Simulation summary

We ran transition-state theory on optB88-vdW//r2SCAN+rVV10 on the reaction C3H9OSi* + H* → C3H10OSi at a full inhibitor layer of hexamethyldisilazane (bound by SiMe3(NHSiMe3) + H* → SiC3H9* + SiC3H11N; 2.5 per nm²) on amorphous HfO2 with 6.7 OH per nm² (1.19 nm² cell) (remark: r2SCAN+rVV10 missed its lab check on layers' densities and losses; one patch of a glass that a learned potential made) and found that its k_B T² d ln k_fwd/dT at 250 °C is 0.65 eV, its log10 of the first-order rate constant of the forward reaction in s⁻¹ at 250 °C is 6.1, its −k_B d ln k_des/d(1/T) of the gaseous product at 250 °C is 1.45 eV and its log10 of the desorption rate constant of the gaseous product in s⁻¹ at 250 °C is 4.5. When the reaction C4H11O3Si* + H* → C4H10 + H2O3Si* at a full inhibitor layer of butyltrihydroxysilane (bound by Si(nBu)(OH)3 + OH* → SiC4H11O3* + H2O; 3.6 per nm²) on OH-terminated amorphous Al₂O₃ (7.2 OH nm⁻²) (simulation cell cross-section 1.11 nm²) is calculated with transition-state theory on rev-vdW-DF2//r2SCAN+rVV10 (remark: r2SCAN+rVV10 missed its lab check on layers' densities and losses; a higher saddle may lie on the way; one patch of a glass that a learned potential made; the slab has a lower form), the k_B T² d ln k_fwd/dT at 250 °C is 1.78 eV, the log10 of the first-order rate constant of the forward reaction in s⁻¹ at 250 °C is -4.4 and the common logarithm of the rate coefficient for the reverse process (per second) at 250 °C is -10.0.